Simulation summary

Within r²SCAN+D4, rhombohedral Ag1 In1 Se2 (space group No. 166) (at the lattice parameters of NaInSe2) is found to have a near-Fermi-level density of states (DOS, window half-width ≈ 0.2 eV) of 0.116 states/eV per atom.